Simulation summary

Task: estimate the BLYP result for a 2D sheet of lead platinum selenide PbPtSe4 (remark: doubtful: the gap is so narrow that the bands may be crossed or inverted).
Answer: calculated band gap 0.06 eV

Q: What does LDA give for Cu2PdSn intermetallic (P2_1/m, #11) (+1% (001) biaxial strain)?
A: The DOS within ~0.2 eV of E_F is 0.358 states/eV per atom.

Task: estimate the revPBE result for cubic boron nitride (under 3 GPa).
Answer: conduction-band effective mass 0.39 m₀

Task: estimate the rigid-ion Morse (force field) result for zirconium dioxide (P4_2/nmc, #137) (under uniaxial strain of +1% in the [001] direction, other dimensions fixed) (remark: doubtful).
Answer: total energy per atom referenced to zero strain 2.209 meV per atom and uniaxial tensile stress (negative in compression) 6.473 GPa

Q: What does PBEsol give for Sn2GePb (Pmm2) (+2.4% shear strain between [010] and [001])?
A: The calculated band gap is 0.00 eV.

Task: estimate the PET-MAD-S 1.6 (machine-learned potential) result for Ni2Ag3Cu2Ga intermetallic (Pmmm, #47) (under 9 GPa).
Answer: V/N 12.9 A^3/atom

Task: estimate the r2SCAN result for Hf3Nb4C3N4 (Cm) (-1% uniaxial strain along [010]).
Answer: DOS within ~0.4 eV of E_F 0.312 states/eV per atom, total energy per atom referenced to zero strain 1.734 meV per atom and uniaxial tensile stress (negative in compression) -4.634 GPa

Task: estimate the GLLB-SC result for the yttrium aluminum oxide YAl3O6 (C2/m, #12) (-1.2% (001) biaxial strain).
Answer: conduction-band effective mass 0.45 m₀

Q: What does PBE0@PBE give for CsO3Cl (R3m, #160) (+1.5% biaxial strain in (11-20), no Poisson relaxation)?
A: The calculated band gap is 7.88 eV.

Q: What does HSEsol give for a 2D sheet of bismuth sulfobromide?
A: The calculated band gap is 2.13 eV.

Task: estimate the PBEsol result for hafnium germanate (Cmmm, #65).
Answer: d_max from Ge to its first coordination shell 1.954 Å

Q: What does PBE give for Y6InC2Pb (P4/mmm, #123)?
A: The electronic DOS g(E_F) is 0.324 states/eV per atom.